According to the study of doping limits (r2SCAN, against HSE06's band edges), Sr2Be2O3Te in R32 has a p-type doping limit above the valence-band top of -0.04 eV and a n-type doping limit below the conduction-band bottom of -0.45 eV. At the the study of doping limits (r2SCAN+rVV10, against HSE06's band edges) level, Cd3TeSe2 in P3m1 shows a p-type doping limit above the valence-band top of -0.45 eV and a n-type doping limit below the conduction-band bottom of -0.69 eV. At the the study of doping limits (r2SCAN+rVV10, against HSE06's band edges) level, CdTeI6 in R3 shows a p-type doping limit above the valence-band top of 0.66 eV, a n-type doping limit below the conduction-band bottom of 0.98 eV and a lower doping limit of 0.66 eV. At the the study of doping limits (r2SCAN+rVV10, against HSE06's band edges) level, hexagonal gallium(II) sulfide shows a p-type doping limit above the valence-band top of -0.45 eV, a n-type doping limit below the conduction-band bottom of -0.31 eV and a higher doping limit of -0.31 eV.